When BaPdP2O7 in #62 is calculated with r²SCAN, the number of 2p electrons per oxygen atom in filled states is 5.0 and the occupied O 2p band center relative to the valence band maximum is -4.83 eV.
We ran r2SCAN+rVV10 on C12H8Hg2I4N6 in #2 and found that its number of 1s electrons per hydrogen atom in filled states is 0.7, its occupied H 1s band center relative to the valence band maximum is -6.41 eV, its number of 5p electrons per iodine atom in filled states is 5.5 and its occupied I 5p band center relative to the valence band maximum is -1.13 eV.
When TbRhZn in #62 is calculated with r²SCAN, the number of 5d electrons per terbium atom in filled states is 2.2, the centroid of the occupied Tb 5d PDOS (EF = 0) is -2.52 eV, the number of 4d electrons per rhodium atom in filled states is 8.6, the centroid of the occupied Rh 4d PDOS (EF = 0) is -2.39 eV, the number of 3d electrons per zinc atom in filled states is 9.9 and the centroid of the occupied Zn 3d PDOS (EF = 0) is -7.27 eV.
When MoRhPd2 in P4mm is calculated with r²SCAN, the number of 4d electrons per molybdenum atom in filled states is 5.0, the centroid of the occupied Mo 4d PDOS (EF = 0) is -2.98 eV, the number of 4d electrons per rhodium atom in filled states is 8.2, the centroid of the occupied Rh 4d PDOS (EF = 0) is -3.03 eV, the number of 4d electrons per palladium atom in filled states is 9.2 and the centroid of the occupied Pd 4d PDOS (EF = 0) is -2.98 eV.
We ran r²SCAN on LaCoSi3 in I4mm and found that its number of 3p electrons per silicon atom in filled states is 2.7 and its centroid of the occupied Si 3p PDOS (EF = 0) is -3.82 eV.
When Heusler CeCu2In is calculated with r²SCAN, the number of 5d electrons per cerium atom in filled states is 2.8, the centroid of the occupied Ce 5d PDOS (EF = 0) is -2.24 eV, the number of 4f electrons per cerium atom in filled states is 1.1, the centroid of the occupied Ce 4f PDOS (EF = 0) is -0.33 eV, the number of 3d electrons per copper atom in filled states is 9.7 and the centroid of the occupied Cu 3d PDOS (EF = 0) is -2.89 eV.
When CsTmMo2O8 in P-3m1 is calculated with r²SCAN, the number of 5p electrons per cesium atom in filled states is 6.0, the occupied Cs 5p band center relative to the valence band maximum is -5.37 eV, the number of 5d electrons per thulium atom in filled states is 1.1, the occupied Tm 5d band center relative to the valence band maximum is -2.41 eV, the number of 4d electrons per molybdenum atom in filled states is 3.4 and the occupied Mo 4d band center relative to the valence band maximum is -3.20 eV.
When Zr4Al3C6 in #194 is calculated with r²SCAN, the number of 4d electrons per zirconium atom in filled states is 2.7, the number of 3p electrons per aluminum atom in filled states is 1.5, the number of 2p electrons per carbon atom in filled states is 3.6 and the centroid of the occupied C 2p PDOS (EF = 0) is -3.43 eV.
When La7CoCl12 in #148 is calculated with r2SCAN+rVV10, the number of 5d electrons per lanthanum atom in filled states is 1.8, the occupied La 5d band center relative to the valence band maximum is -3.10 eV, the number of 4f electrons per lanthanum atom in filled states is 0.2, the occupied La 4f band center relative to the valence band maximum is -3.09 eV, the number of 3d electrons per cobalt atom in filled states is 7.7 and the occupied Co 3d band center relative to the valence band maximum is -1.88 eV.
We ran r²SCAN on FeCoSb4 in P2/m and found that its number of 3d electrons per iron atom in filled states is 7.1, its centroid of the occupied Fe 3d PDOS (EF = 0) is -1.64 eV, its number of 3d electrons per cobalt atom in filled states is 8.0, its centroid of the occupied Co 3d PDOS (EF = 0) is -2.05 eV, its number of 5s electrons per antimony atom in filled states is 1.7 and its centroid of the occupied Sb 5s PDOS (EF = 0) is -9.38 eV.
When BaRhH3 in C2221 is calculated with r²SCAN, the number of 5p electrons per barium atom in filled states is 6.0, the occupied Ba 5p band center relative to the valence band maximum is -12.70 eV, the number of 4d electrons per rhodium atom in filled states is 8.6, the occupied Rh 4d band center relative to the valence band maximum is -1.38 eV, the number of 1s electrons per hydrogen atom in filled states is 1.3 and the occupied H 1s band center relative to the valence band maximum is -3.97 eV.
We ran r²SCAN on Ca4SnS5 in #79 and found that its number of 5s electrons per tin atom in filled states is 1.9, its occupied Sn 5s band center relative to the valence band maximum is -5.45 eV, its number of 5p electrons per tin atom in filled states is 1.7, its number of 3p electrons per sulfur atom in filled states is 5.3 and its occupied S 3p band center relative to the valence band maximum is -2.89 eV.
We ran r2SCAN+U+rVV10 on RbCrSnCl6 in P312 and found that its number of 5p electrons per tin atom in filled states is 1.3, its number of 3p electrons per chlorine atom in filled states is 5.5 and its occupied Cl 3p band center relative to the valence band maximum is -2.68 eV.
When Sc2CoSn2 in #12 is calculated with r²SCAN, the number of 5p electrons per tin atom in filled states is 3.2 and the centroid of the occupied Sn 5p PDOS (EF = 0) is -2.90 eV.
When C7H11CuI2N2 in #12 is calculated with r2SCAN+rVV10, the number of 2p electrons per carbon atom in filled states is 2.6, the occupied C 2p band center relative to the valence band maximum is -6.37 eV, the number of 5p electrons per iodine atom in filled states is 5.5 and the occupied I 5p band center relative to the valence band maximum is -2.51 eV.
When Ta2NiPd9 in #123 is calculated with r²SCAN, the number of 5d electrons per tantalum atom in filled states is 3.6, the centroid of the occupied Ta 5d PDOS (EF = 0) is -3.81 eV, the number of 3d electrons per nickel atom in filled states is 8.7, the centroid of the occupied Ni 3d PDOS (EF = 0) is -2.14 eV, the number of 4d electrons per palladium atom in filled states is 9.2 and the centroid of the occupied Pd 4d PDOS (EF = 0) is -3.61 eV.
When Gd4ZrO4Se4 in #12 is calculated with r²SCAN, the number of 5d electrons per gadolinium atom in filled states is 1.4, the occupied Gd 5d band center relative to the valence band maximum is -3.30 eV, the number of 4f electrons per gadolinium atom in filled states is 7.1, the occupied Gd 4f band center relative to the valence band maximum is -4.03 eV, the number of 4d electrons per zirconium atom in filled states is 2.3 and the occupied Zr 4d band center relative to the valence band maximum is -3.29 eV.
We ran r2SCAN+rVV10 on La4PdSe2S in #10 and found that its number of 4p electrons per selenium atom in filled states is 4.4, its centroid of the occupied Se 4p PDOS (EF = 0) is -4.20 eV, its number of 3p electrons per sulfur atom in filled states is 4.5 and its centroid of the occupied S 3p PDOS (EF = 0) is -4.45 eV.
When Y6AsP3Se2 in C2/m is calculated with r²SCAN, the number of 4d electrons per yttrium atom in filled states is 2.0, the number of 4s electrons per arsenic atom in filled states is 1.5, the centroid of the occupied As 4s PDOS (EF = 0) is -11.08 eV, the number of 4p electrons per arsenic atom in filled states is 4.0, the centroid of the occupied As 4p PDOS (EF = 0) is -2.92 eV and the number of 3p electrons per phosphorus atom in filled states is 4.0.
We ran r2SCAN+rVV10 on PbIn6Cl8 in #148 and found that its number of 3p electrons per chlorine atom in filled states is 5.4 and its occupied Cl 3p band center relative to the valence band maximum is -2.81 eV.
We ran r²SCAN on Zr4CBi2N in #164 and found that its number of 4d electrons per zirconium atom in filled states is 2.9, its centroid of the occupied Zr 4d PDOS (EF = 0) is -2.77 eV, its number of 2p electrons per carbon atom in filled states is 3.3, its centroid of the occupied C 2p PDOS (EF = 0) is -3.43 eV, its number of 6s electrons per bismuth atom in filled states is 1.7 and its centroid of the occupied Bi 6s PDOS (EF = 0) is -11.53 eV.
When Ca3LaPt2 in #26 is calculated with r²SCAN, the number of 5d electrons per lanthanum atom in filled states is 2.4, the centroid of the occupied La 5d PDOS (EF = 0) is -2.17 eV, the number of 4f electrons per lanthanum atom in filled states is 0.2, the centroid of the occupied La 4f PDOS (EF = 0) is -2.30 eV, the number of 5d electrons per platinum atom in filled states is 9.3 and the centroid of the occupied Pt 5d PDOS (EF = 0) is -3.22 eV.
We ran r²SCAN on TiAu4Zn5 in #123 and found that its number of 3d electrons per titanium atom in filled states is 3.2, its centroid of the occupied Ti 3d PDOS (EF = 0) is -1.56 eV, its number of 5d electrons per gold atom in filled states is 9.8, its centroid of the occupied Au 5d PDOS (EF = 0) is -5.14 eV, its number of 3d electrons per zinc atom in filled states is 10 and its centroid of the occupied Zn 3d PDOS (EF = 0) is -7.78 eV.
When Cu2HgGeSeS3 in #8 is calculated with r²SCAN, the number of 4p electrons per germanium atom in filled states is 2.2, the number of 4p electrons per selenium atom in filled states is 4.7, the occupied Se 4p band center relative to the valence band maximum is -3.61 eV, the number of 3p electrons per sulfur atom in filled states is 4.8 and the occupied S 3p band center relative to the valence band maximum is -4.15 eV.
When ScRhIn in #63 is calculated with r²SCAN, the number of 5p electrons per indium atom in filled states is 2.3 and the centroid of the occupied In 5p PDOS (EF = 0) is -2.76 eV.
We ran r²SCAN on Zr2NiIr3Si4 in #115 and found that its number of 4d electrons per zirconium atom in filled states is 3.0, its centroid of the occupied Zr 4d PDOS (EF = 0) is -2.56 eV, its number of 3d electrons per nickel atom in filled states is 8.8, its centroid of the occupied Ni 3d PDOS (EF = 0) is -2.59 eV, its number of 5d electrons per iridium atom in filled states is 8.1 and its centroid of the occupied Ir 5d PDOS (EF = 0) is -3.75 eV.
We ran r2SCAN+rVV10 on C8H18N2O4 in #12 and found that its number of 2p electrons per carbon atom in filled states is 2.7, its occupied C 2p band center relative to the valence band maximum is -4.83 eV, its number of 1s electrons per hydrogen atom in filled states is 0.6, its occupied H 1s band center relative to the valence band maximum is -5.15 eV, its number of 2p electrons per oxygen atom in filled states is 4.7 and its occupied O 2p band center relative to the valence band maximum is -2.44 eV.
We ran r²SCAN on TiCuGa in #74 and found that its number of 3d electrons per titanium atom in filled states is 2.9, its centroid of the occupied Ti 3d PDOS (EF = 0) is -1.51 eV, its number of 3d electrons per copper atom in filled states is 9.7, its centroid of the occupied Cu 3d PDOS (EF = 0) is -3.58 eV, its number of 4s electrons per gallium atom in filled states is 1.1 and its centroid of the occupied Ga 4s PDOS (EF = 0) is -7.49 eV.
When Ba2Mg4InGe3 in #115 is calculated with r²SCAN, the number of 5p electrons per barium atom in filled states is 6.0, the centroid of the occupied Ba 5p PDOS (EF = 0) is -13.64 eV, the number of 5s electrons per indium atom in filled states is 1.6, the centroid of the occupied In 5s PDOS (EF = 0) is -5.15 eV, the number of 5p electrons per indium atom in filled states is 2.8 and the centroid of the occupied In 5p PDOS (EF = 0) is -1.92 eV.
When MgSc2TaN4 in P2/m is calculated with r²SCAN, the number of 3d electrons per scandium atom in filled states is 1.5, the centroid of the occupied Sc 3d PDOS (EF = 0) is -4.19 eV, the number of 5d electrons per tantalum atom in filled states is 2.9, the centroid of the occupied Ta 5d PDOS (EF = 0) is -4.97 eV, the number of 2p electrons per nitrogen atom in filled states is 4.4 and the centroid of the occupied N 2p PDOS (EF = 0) is -4.44 eV.
When Ba5Nb2O10 in Cmc21 is calculated with r²SCAN, the number of 5p electrons per barium atom in filled states is 5.9, the occupied Ba 5p band center relative to the valence band maximum is -11.06 eV, the number of 4d electrons per niobium atom in filled states is 2.6, the occupied Nb 4d band center relative to the valence band maximum is -3.66 eV, the number of 2p electrons per oxygen atom in filled states is 5.1 and the occupied O 2p band center relative to the valence band maximum is -2.03 eV.
When ScFe4Si2 in #58 is calculated with r²SCAN, the number of 3d electrons per scandium atom in filled states is 2.0, the centroid of the occupied Sc 3d PDOS (EF = 0) is -2.17 eV, the number of 3d electrons per iron atom in filled states is 6.8, the centroid of the occupied Fe 3d PDOS (EF = 0) is -2.49 eV, the number of 3p electrons per silicon atom in filled states is 3.3 and the centroid of the occupied Si 3p PDOS (EF = 0) is -3.72 eV.